First-principles data

- VTiHf2O8 in P2/m, No. 10: SevenNet-0 (machine-learned potential) bulk elastic modulus 218 GPa
- HfSiC2 in P63mc: MACE-MPA-0 (machine-learned potential) bulk elastic modulus 154 GPa